Relaxed structures from a DFT study of these cases:
- P on Si's site with added H near the interface of pseudomorphic Si0.5Ge0.5 on Si(001)
- P on Si's site near the interface of pseudomorphic Si0.5Ge0.5 on Si(001)

They can include metastable forms and reference structures, such as a clean host or a free molecule. Learned potentials proposed many of the starting structures, and made any amorphous part.

A periodic cell (Ge60HPSi179), relaxed in r2SCAN:
241
Lattice="12.174 0 0 0 12.174 0 0 0 33.1968" pbc="T T T"
Ge 7.905 0.603 0.705
Si 11.586 1.826 0.689
Si 3.04 3.03 0.743
Si 6.668 4.274 0.687
Ge 10.34 5.479 0.683
Ge 1.83 6.678 0.731
Si 5.461 7.973 0.703
Ge 9.114 9.17 0.716
Ge 0.626 10.32 0.715
Si 4.265 11.579 0.738
Ge 0.022 0.028 2.123
Si 3.65 1.214 2.122
Ge 7.247 2.459 2.119
Ge 10.993 3.635 2.111
Si 2.411 4.823 2.123
Ge 6.07 6.116 2.066
Ge 9.781 7.323 2.141
Si 1.225 8.504 2.136
Si 4.889 9.769 2.108
Si 8.478 10.968 2.137
Si 1.861 0.616 3.523
Si 5.443 1.794 3.525
Ge 9.125 3.044 3.528
Si 0.624 4.26 3.529
Ge 4.228 5.478 3.51
Ge 7.897 6.731 3.536
Si 11.633 7.882 3.526
Ge 3.055 9.151 3.518
Si 6.68 10.365 3.519
Ge 10.317 11.559 3.516
Ge 1.223 2.428 4.947
Ge 4.862 3.62 4.948
Si 0.022 6.066 4.895
Si 3.646 7.306 4.908
Si 7.284 8.564 4.903
Ge 10.99 9.701 4.911
Si 2.464 11.004 4.911
Si 6.079 12.173 4.906
Ge 9.723 1.212 4.995
Ge 8.497 4.873 4.968
Si 7.85 0.612 6.33
Ge 10.394 5.474 6.35
Ge 1.844 6.657 6.315
Ge 5.474 7.9 6.294
Ge 9.121 9.087 6.326
Ge 0.643 10.413 6.335
Si 4.266 11.593 6.28
Si 11.576 1.812 6.375
Si 3.037 3.052 6.365
Si 6.689 4.215 6.355
Ge 3.658 1.21 7.743
Si 7.266 2.408 7.717
Si 10.992 3.621 7.724
Si 2.465 4.845 7.746
Ge 1.204 8.518 7.738
Ge 4.853 9.773 7.701
Ge 8.55 10.984 7.723
Si 0.006 0.031 7.78
Ge 6.087 6.046 7.75
Si 9.721 7.275 7.757
Si 5.487 1.853 9.142
Ge 9.134 3.005 9.076
Si 4.253 5.43 9.143
Si 7.925 6.684 9.122
Ge 6.702 10.359 9.147
Si 10.382 11.541 9.138
Si 1.82 0.608 9.152
Ge 0.632 4.23 9.152
Ge 11.529 7.893 9.179
Ge 3.037 9.143 9.176
Ge 9.744 1.173 10.55
Si 4.839 3.627 10.529
Ge 8.521 4.857 10.51
Si 10.919 9.744 10.547
Si 2.406 10.989 10.531
Ge 6.112 0.051 10.571
Si 1.265 2.401 10.559
Si 0.039 6.064 10.556
Ge 3.671 7.25 10.566
Ge 7.317 8.487 10.56
Si 3.054 3.022 11.941
Ge 6.675 4.203 11.944
Ge 10.377 5.47 11.938
Si 1.837 6.618 11.947
Ge 0.589 10.355 11.928
Ge 4.221 11.588 11.944
Si 7.941 0.605 12.002
Ge 11.613 1.793 11.967
Si 5.496 7.868 11.959
Si 9.131 9.169 11.95
Si 3.654 1.24 13.345
Si 2.431 4.816 13.337
Ge 9.701 7.322 13.348
Ge 1.242 8.468 13.31
Ge 4.892 9.712 13.329
Si 8.568 10.967 13.348
Si 7.338 2.408 13.371
Ge 10.959 3.634 13.41
Ge 6.064 6.057 13.394
Si 12.17 12.141 13.386
Ge 1.845 0.593 14.746
Si 10.367 11.54 14.748
Ge 5.486 1.815 14.765
Si 9.1 3.037 14.782
Si 0.643 4.251 14.753
Si 4.212 5.407 14.753
Si 7.914 6.644 14.77
Ge 11.574 7.913 14.759
Ge 3.071 9.058 14.781
Ge 6.743 10.355 14.753
Si 3.646 7.195 16.141
Si 10.994 9.749 16.132
Ge 9.721 1.187 16.17
Ge 1.224 2.445 16.186
Si 4.866 3.65 16.166
Si 8.516 4.848 16.159
Ge 0.016 6.05 16.181
Ge 7.327 8.472 16.171
Ge 2.47 10.93 16.212
Si 6.091 12.158 16.175
Si 6.69 4.252 17.53
Si 10.327 5.442 17.548
Si 5.44 7.835 17.501
Si 9.211 9.106 17.503
Si 7.866 0.581 17.579
Si 11.555 1.816 17.57
Si 3.078 3.046 17.567
Si 1.854 6.686 17.565
Si 0.592 10.341 17.559
Si 4.32 11.573 17.591
Si 3.659 1.222 18.939
Si 7.285 2.431 18.919
Si 10.945 3.635 18.924
Si 2.446 4.865 18.93
Si 6.096 6.07 18.913
Si 9.762 7.288 18.903
Si 1.244 8.527 18.913
Si 4.869 9.659 18.853
Si 8.561 10.894 18.856
Si 12.146 12.161 18.925
P 6.958 9.547 19.692
Si 1.808 0.616 20.278
Si 5.449 1.911 20.304
Si 9.127 3.003 20.277
Si 0.605 4.259 20.276
Si 4.261 5.508 20.284
Si 7.946 6.629 20.272
Si 11.588 7.896 20.269
Si 3.063 9.165 20.295
Si 10.316 11.546 20.301
H 6.397 11.231 20.941
Si 1.208 2.442 21.644
Si 8.538 4.817 21.639
Si 0.004 6.083 21.643
Si 3.644 7.328 21.64
Si 7.332 8.439 21.618
Si 10.965 9.723 21.633
Si 9.722 1.203 21.657
Si 4.852 3.713 21.666
Si 2.435 10.988 21.652
Si 6.016 0.214 21.798
Si 11.553 1.838 23.004
Si 3.027 3.068 23.012
Si 6.699 4.287 23.013
Si 10.344 5.482 22.999
Si 1.821 6.713 23.004
Si 5.467 7.962 22.987
Si 9.118 9.166 22.984
Si 0.604 10.364 23
Si 7.915 0.678 23.069
Si 4.21 11.627 23.062
Si 9.721 7.322 24.344
Si 12.162 0.016 24.367
Si 3.613 1.265 24.41
Si 7.306 2.492 24.414
Si 10.954 3.669 24.372
Si 2.426 4.893 24.371
Si 6.091 6.128 24.353
Si 1.209 8.54 24.362
Si 4.861 9.777 24.364
Si 8.506 10.982 24.367
Si 5.468 1.853 25.742
Si 0.601 4.284 25.733
Si 4.262 5.503 25.716
Si 7.91 6.719 25.726
Si 11.548 7.935 25.714
Si 3.036 9.15 25.72
Si 6.686 10.367 25.73
Si 10.336 11.583 25.728
Si 1.794 0.64 25.75
Si 9.137 3.082 25.755
Si 6.078 0.019 27.09
Si 9.733 1.236 27.096
Si 1.199 2.465 27.105
Si 4.866 3.681 27.092
Si 8.521 4.902 27.104
Si 12.16 6.113 27.086
Si 3.644 7.323 27.08
Si 7.298 8.54 27.088
Si 10.946 9.757 27.087
Si 2.426 10.977 27.083
Si 1.818 6.718 28.444
Si 5.469 7.923 28.441
Si 0.604 10.366 28.443
Si 4.252 11.581 28.445
Si 7.903 0.625 28.451
Si 11.555 1.847 28.462
Si 3.039 3.068 28.45
Si 6.692 4.278 28.456
Si 10.344 5.504 28.461
Si 9.121 9.15 28.452
Si 0.006 0.017 29.81
Si 3.646 1.235 29.805
Si 7.293 2.445 29.816
Si 10.949 3.671 29.819
Si 2.43 4.893 29.809
Si 6.074 6.101 29.811
Si 9.726 7.325 29.817
Si 1.213 8.546 29.806
Si 4.862 9.749 29.796
Si 8.514 10.977 29.813
Si 1.833 0.618 31.179
Si 5.461 1.84 31.177
Si 9.123 3.051 31.172
Si 0.614 4.268 31.169
Si 4.253 5.494 31.181
Si 7.895 6.71 31.172
Si 11.559 7.933 31.161
Si 3.045 9.145 31.167
Si 6.68 10.36 31.162
Si 10.352 11.584 31.161
Si 6.053 0.001 32.524
Si 9.762 1.232 32.53
Si 1.232 2.445 32.542
Si 4.841 3.659 32.547
Si 8.48 4.867 32.519
Si 0.002 6.103 32.5
Si 3.664 7.33 32.534
Si 7.274 8.535 32.525
Si 10.953 9.759 32.512
Si 2.469 10.969 32.538

A periodic cell (Ge60HPSi179, charge +1, net moment 1 μB), relaxed in r2SCAN:
241
Lattice="12.174 0 0 0 12.174 0 0 0 33.1968" pbc="T T T"
Ge 7.91 0.592 0.706
Si 11.59 1.814 0.691
Si 3.045 3.019 0.746
Si 6.677 4.261 0.688
Ge 10.346 5.468 0.682
Ge 1.833 6.667 0.73
Si 5.465 7.96 0.702
Ge 9.117 9.159 0.715
Ge 0.625 10.306 0.715
Si 4.267 11.568 0.741
Ge 0.024 0.018 2.123
Si 3.653 1.205 2.124
Ge 7.252 2.45 2.121
Ge 10.996 3.626 2.111
Si 2.414 4.815 2.123
Ge 6.075 6.106 2.064
Ge 9.785 7.315 2.14
Si 1.227 8.495 2.135
Si 4.892 9.759 2.108
Si 8.48 10.959 2.138
Si 1.861 0.616 3.522
Si 5.444 1.794 3.526
Ge 9.126 3.045 3.53
Si 0.624 4.26 3.528
Ge 4.228 5.478 3.507
Ge 7.897 6.732 3.534
Si 11.633 7.882 3.526
Ge 3.055 9.151 3.517
Si 6.68 10.365 3.519
Ge 10.316 11.559 3.516
Si 6.079 0.002 4.906
Ge 1.221 2.431 4.947
Ge 4.859 3.623 4.946
Si 0.02 6.069 4.893
Si 3.645 7.309 4.905
Si 7.284 8.566 4.901
Ge 10.991 9.706 4.911
Si 2.464 11.007 4.909
Ge 9.722 1.216 4.995
Ge 8.493 4.877 4.968
Si 7.847 0.625 6.329
Ge 10.389 5.486 6.347
Ge 1.84 6.668 6.312
Ge 5.47 7.912 6.29
Ge 9.118 9.099 6.322
Ge 0.642 10.428 6.334
Si 4.262 11.604 6.28
Si 11.572 1.824 6.374
Si 3.033 3.063 6.364
Si 6.68 4.229 6.354
Ge 3.653 1.225 7.742
Si 7.257 2.425 7.714
Si 10.986 3.636 7.722
Si 2.458 4.86 7.744
Ge 6.077 6.062 7.75
Ge 1.201 8.534 7.732
Ge 4.849 9.786 7.698
Ge 8.547 10.997 7.72
Si 0.005 0.049 7.781
Si 9.717 7.29 7.753
Si 5.478 1.878 9.14
Ge 9.122 3.031 9.07
Si 4.239 5.459 9.145
Si 7.916 6.708 9.115
Ge 6.696 10.382 9.142
Si 10.377 11.562 9.134
Si 1.815 0.635 9.156
Ge 0.623 4.253 9.15
Ge 11.524 7.918 9.171
Ge 3.03 9.165 9.172
Ge 9.73 1.199 10.536
Si 4.828 3.657 10.526
Ge 8.511 4.888 10.505
Si 0.033 6.094 10.55
Si 10.913 9.767 10.543
Si 2.399 11.012 10.527
Ge 6.104 0.076 10.565
Si 1.26 2.434 10.564
Ge 3.653 7.279 10.574
Ge 7.309 8.512 10.553
Si 3.046 3.074 11.949
Ge 6.662 4.242 11.937
Ge 10.368 5.514 11.925
Si 9.12 9.201 11.943
Ge 0.581 10.381 11.925
Ge 4.21 11.623 11.937
Si 7.931 0.638 11.993
Ge 11.592 1.826 11.952
Si 1.813 6.656 11.96
Si 5.486 7.9 11.953
Si 3.639 1.28 13.333
Ge 9.689 7.361 13.346
Ge 1.206 8.503 13.334
Ge 4.877 9.744 13.32
Si 8.555 10.999 13.339
Si 7.33 2.448 13.355
Ge 10.959 3.681 13.385
Si 2.433 4.873 13.36
Ge 6.054 6.096 13.395
Si 12.144 12.171 13.365
Ge 1.809 0.648 14.711
Ge 5.473 1.866 14.745
Si 9.099 3.1 14.747
Si 0.629 4.297 14.746
Ge 6.724 10.402 14.741
Si 10.348 11.574 14.743
Si 4.216 5.482 14.788
Si 7.906 6.681 14.766
Ge 11.526 7.968 14.798
Ge 3.057 9.096 14.776
Ge 9.733 1.258 16.116
Si 8.516 4.89 16.149
Si 6.071 0.034 16.152
Ge 1.208 2.486 16.174
Si 4.86 3.693 16.163
Ge 0.008 6.091 16.181
Si 3.657 7.283 16.198
Ge 7.31 8.517 16.157
Si 10.925 9.808 16.191
Ge 2.406 10.976 16.156
Si 7.878 0.674 17.498
Si 3.064 3.084 17.549
Si 6.689 4.303 17.516
Si 10.321 5.474 17.547
Si 4.246 11.635 17.508
Si 11.546 1.848 17.559
Si 1.847 6.713 17.572
Si 5.481 7.92 17.563
Si 9.123 9.143 17.569
Si 0.574 10.368 17.561
Si 4.811 9.8 18.841
Si 8.521 11.042 18.843
Si 12.139 0.012 18.915
Si 3.629 1.25 18.907
Si 7.293 2.478 18.892
Si 10.942 3.662 18.922
Si 2.439 4.886 18.927
Si 6.09 6.099 18.927
Si 9.759 7.311 18.92
Si 1.231 8.544 18.912
P 6.563 10.731 19.988
Si 5.451 1.902 20.248
Si 1.804 0.621 20.27
Si 9.129 3.016 20.275
Si 0.606 4.262 20.275
Si 4.262 5.496 20.284
Si 7.954 6.615 20.272
Si 11.59 7.902 20.282
Si 3.056 9.159 20.297
Si 10.32 11.555 20.299
H 6.989 9.477 20.936
Si 6.054 0.093 21.611
Si 9.742 1.208 21.646
Si 1.212 2.439 21.639
Si 0.011 6.077 21.649
Si 3.66 7.313 21.643
Si 10.954 9.716 21.637
Si 2.416 10.974 21.638
Si 4.86 3.685 21.656
Si 8.542 4.816 21.657
Si 7.414 8.2 21.882
Si 7.923 0.571 22.987
Si 11.57 1.816 23.006
Si 3.04 3.038 23.002
Si 6.7 4.242 23.013
Si 10.363 5.458 23.012
Si 1.836 6.69 23.006
Si 0.601 10.339 23.003
Si 4.262 11.539 22.981
Si 5.453 7.845 23.074
Si 9.197 9.087 23.075
Si 3.667 1.205 24.35
Si 7.299 2.401 24.358
Si 10.964 3.635 24.374
Si 2.438 4.858 24.371
Si 6.084 6.03 24.419
Si 9.779 7.257 24.417
Si 1.221 8.512 24.366
Si 4.884 9.727 24.367
Si 8.52 10.93 24.373
Si -0.001 12.163 24.366
Si 1.837 0.593 25.714
Si 5.48 1.804 25.728
Si 9.132 3.017 25.721
Si 0.615 4.249 25.733
Si 7.922 6.671 25.748
Si 3.049 9.121 25.721
Si 6.7 10.329 25.737
Si 10.35 11.552 25.729
Si 4.252 5.439 25.758
Si 11.596 7.891 25.759
Si 9.743 1.201 27.094
Si 1.23 2.42 27.083
Si 4.872 3.618 27.106
Si 8.525 4.837 27.097
Si 0.018 6.065 27.112
Si 3.654 7.29 27.087
Si 7.309 8.502 27.097
Si 10.959 9.727 27.094
Si 2.441 10.946 27.082
Si 6.089 12.157 27.091
Si 11.577 1.813 28.445
Si 5.478 7.893 28.447
Si 0.616 10.343 28.445
Si 4.262 11.551 28.448
Si 7.913 0.594 28.451
Si 3.046 3.022 28.46
Si 6.699 4.236 28.459
Si 10.353 5.457 28.455
Si 1.839 6.686 28.464
Si 9.131 9.119 28.455
Si 3.653 1.199 29.817
Si 7.304 2.412 29.823
Si 10.968 3.634 29.814
Si 2.45 4.858 29.817
Si 6.084 6.067 29.81
Si 9.734 7.287 29.81
Si 1.222 8.521 29.81
Si 4.871 9.721 29.8
Si 8.522 10.948 29.815
Si 0.016 12.166 29.81
Si 1.837 0.594 31.186
Si 5.469 1.815 31.182
Si 9.137 3.025 31.17
Si 0.625 4.245 31.17
Si 4.267 5.468 31.187
Si 7.902 6.685 31.17
Si 11.563 7.909 31.157
Si 3.051 9.125 31.17
Si 6.686 10.339 31.164
Si 10.359 11.564 31.16
Si 9.77 1.211 32.532
Si 1.239 2.426 32.546
Si 8.491 4.846 32.516
Si 0.009 6.083 32.499
Si 3.671 7.309 32.534
Si 7.281 8.514 32.524
Si 10.957 9.738 32.509
Si 2.473 10.948 32.544
Si 6.059 12.154 32.529
Si 4.852 3.637 32.553

A periodic cell (Ge60HPSi179, charge +1, net moment 1 μB), relaxed in r2SCAN:
241
Lattice="12.174 0 0 0 12.174 0 0 0 33.1968" pbc="T T T"
Ge 7.899 0.595 0.707
Si 11.58 1.816 0.691
Si 3.035 3.022 0.745
Si 6.664 4.265 0.688
Ge 10.336 5.47 0.684
Ge 1.824 6.67 0.731
Si 5.456 7.963 0.703
Ge 9.107 9.16 0.718
Ge 0.617 10.309 0.716
Si 4.258 11.571 0.74
Ge 0.019 0.02 2.124
Si 3.648 1.208 2.123
Ge 7.245 2.454 2.12
Ge 10.991 3.628 2.112
Si 2.409 4.817 2.124
Ge 6.07 6.11 2.066
Ge 9.78 7.317 2.142
Si 1.223 8.497 2.136
Si 4.887 9.763 2.108
Si 8.475 10.962 2.138
Si 1.859 0.616 3.522
Si 5.441 1.793 3.526
Ge 9.123 3.043 3.529
Si 0.622 4.259 3.529
Ge 4.226 5.477 3.508
Ge 7.895 6.73 3.535
Si 11.631 7.881 3.527
Ge 3.053 9.15 3.517
Si 6.678 10.364 3.519
Ge 10.314 11.558 3.517
Si 6.081 0.001 4.906
Ge 1.223 2.43 4.947
Ge 4.863 3.622 4.947
Si 0.023 6.067 4.894
Si 3.647 7.308 4.906
Si 7.286 8.565 4.902
Ge 10.992 9.704 4.912
Si 2.467 11.007 4.909
Ge 9.724 1.214 4.996
Ge 8.498 4.874 4.968
Si 7.851 0.619 6.33
Ge 10.394 5.48 6.349
Ge 1.845 6.664 6.312
Ge 5.475 7.906 6.29
Ge 9.123 9.093 6.324
Ge 0.646 10.425 6.334
Si 4.268 11.6 6.279
Si 11.577 1.819 6.375
Si 3.038 3.059 6.364
Si 6.689 4.221 6.353
Ge 3.664 1.221 7.741
Si 7.269 2.418 7.718
Si 10.996 3.631 7.724
Si 2.468 4.855 7.744
Ge 6.09 6.055 7.747
Ge 1.211 8.531 7.73
Ge 4.859 9.782 7.696
Ge 8.556 10.992 7.721
Si 0.014 0.044 7.783
Si 9.726 7.284 7.755
Si 5.49 1.869 9.142
Ge 9.136 3.02 9.076
Si 4.256 5.446 9.141
Si 7.928 6.697 9.117
Ge 6.707 10.373 9.143
Si 10.388 11.554 9.136
Si 1.829 0.629 9.155
Ge 0.636 4.245 9.152
Ge 11.537 7.912 9.169
Ge 3.044 9.158 9.169
Ge 9.751 1.188 10.545
Si 4.843 3.647 10.53
Ge 8.524 4.876 10.509
Si 0.05 6.09 10.547
Si 10.929 9.759 10.544
Si 2.418 11.005 10.524
Ge 6.12 0.067 10.566
Si 1.28 2.427 10.565
Ge 3.679 7.269 10.563
Ge 7.326 8.503 10.554
Ge 6.677 4.228 11.945
Ge 10.384 5.508 11.922
Si 1.846 6.639 11.944
Si 9.137 9.188 11.945
Ge 0.604 10.372 11.92
Ge 4.228 11.611 11.94
Si 7.946 0.627 11.996
Ge 11.622 1.813 11.958
Si 3.065 3.058 11.957
Si 5.505 7.889 11.953
Si 3.664 1.263 13.345
Ge 1.252 8.488 13.307
Ge 4.902 9.733 13.321
Si 8.577 10.989 13.338
Si 7.346 2.431 13.364
Ge 10.983 3.676 13.377
Si 2.453 4.863 13.359
Ge 6.072 6.087 13.399
Ge 9.705 7.348 13.35
Si 0.013 12.158 13.372
Ge 1.852 0.617 14.742
Si 9.124 3.099 14.735
Si 0.651 4.283 14.745
Ge 6.749 10.387 14.745
Si 10.379 11.567 14.729
Ge 5.495 1.838 14.766
Si 4.234 5.468 14.792
Si 7.918 6.674 14.779
Ge 11.582 7.94 14.756
Ge 3.085 9.08 14.775
Ge 9.775 1.262 16.095
Si 11.004 9.783 16.126
Si 6.109 0.005 16.177
Ge 1.238 2.475 16.174
Si 4.876 3.676 16.166
Si 8.526 4.873 16.153
Ge 0.022 6.075 16.177
Si 3.668 7.269 16.2
Ge 7.327 8.512 16.175
Ge 2.478 10.943 16.198
Si 7.935 0.669 17.483
Si 6.701 4.269 17.525
Si 10.329 5.467 17.547
Si 9.224 9.116 17.489
Si 11.574 1.849 17.557
Si 3.088 3.065 17.558
Si 1.853 6.697 17.576
Si 5.484 7.898 17.577
Si 0.604 10.358 17.557
Si 4.324 11.585 17.585
Si 8.835 11.069 18.677
Si 0.051 0.031 18.905
Si 3.673 1.233 18.918
Si 7.319 2.445 18.901
Si 10.949 3.659 18.92
Si 2.442 4.866 18.931
Si 6.076 6.067 18.921
Si 9.744 7.309 18.907
Si 1.18 8.515 18.911
Si 4.774 9.702 18.945
H 7.563 10.627 19.63
Si 1.854 0.624 20.281
Si 5.498 1.811 20.265
Si 9.122 3.065 20.278
Si 0.604 4.261 20.279
Si 4.261 5.454 20.295
Si 7.894 6.717 20.255
Si 11.549 7.899 20.285
Si 2.97 9.107 20.312
Si 10.424 11.608 20.28
P 6.305 10.209 20.573
Si 9.722 1.23 21.634
Si 1.204 2.434 21.643
Si 8.502 4.891 21.644
Si 12.16 6.078 21.648
Si 10.936 9.739 21.626
Si 6.006 0.003 21.713
Si 4.868 3.624 21.657
Si 3.625 7.277 21.653
Si 7.238 8.462 21.719
Si 2.399 10.959 21.652
Si 7.909 0.577 22.998
Si 11.547 1.826 23.005
Si 3.025 3.037 23.01
Si 6.685 4.256 23.009
Si 10.331 5.477 23.005
Si 1.801 6.684 23.018
Si 9.106 9.152 22.997
Si 0.573 10.347 23.012
Si 5.414 7.873 23.061
Si 4.19 11.558 23.058
Si 12.145 0.001 24.372
Si 3.612 1.227 24.396
Si 7.283 2.416 24.355
Si 10.936 3.649 24.367
Si 2.415 4.86 24.375
Si 6.061 6.053 24.4
Si 9.709 7.304 24.355
Si 1.193 8.52 24.368
Si 4.84 9.729 24.394
Si 8.501 10.949 24.387
Si 1.789 0.609 25.744
Si 5.46 1.819 25.73
Si 9.111 3.026 25.722
Si 0.586 4.257 25.731
Si 4.231 5.459 25.749
Si 7.895 6.688 25.733
Si 11.536 7.915 25.724
Si 3.011 9.124 25.742
Si 6.672 10.338 25.741
Si 10.329 11.563 25.74
Si 9.72 1.213 27.099
Si 1.192 2.438 27.1
Si 4.853 3.637 27.102
Si 8.504 4.855 27.087
Si 12.15 6.087 27.087
Si 3.627 7.296 27.095
Si 7.286 8.511 27.096
Si 10.936 9.736 27.097
Si 2.412 10.956 27.095
Si 6.067 12.169 27.093
Si 10.329 5.468 28.45
Si 5.456 7.901 28.448
Si 7.891 0.604 28.454
Si 11.547 1.824 28.46
Si 3.025 3.036 28.457
Si 6.681 4.251 28.455
Si 1.802 6.695 28.454
Si 9.109 9.127 28.457
Si 0.591 10.347 28.453
Si 4.24 11.562 28.451
Si 12.169 0 29.816
Si 3.635 1.212 29.815
Si 7.286 2.425 29.82
Si 10.944 3.649 29.818
Si 2.423 4.87 29.811
Si 6.067 6.077 29.811
Si 9.716 7.295 29.81
Si 1.202 8.526 29.813
Si 4.854 9.73 29.801
Si 8.504 10.957 29.816
Si 1.822 0.6 31.186
Si 5.453 1.824 31.18
Si 9.117 3.034 31.173
Si 0.607 4.25 31.171
Si 4.246 5.476 31.182
Si 7.887 6.692 31.172
Si 11.546 7.912 31.16
Si 3.036 9.129 31.17
Si 6.671 10.345 31.166
Si 10.341 11.569 31.165
Si 9.756 1.218 32.533
Si 1.226 2.432 32.546
Si 8.476 4.853 32.519
Si 12.171 6.088 32.501
Si 3.659 7.316 32.534
Si 7.269 8.521 32.525
Si 10.945 9.742 32.512
Si 2.462 10.954 32.543
Si 6.047 12.162 32.528
Si 4.837 3.646 32.55
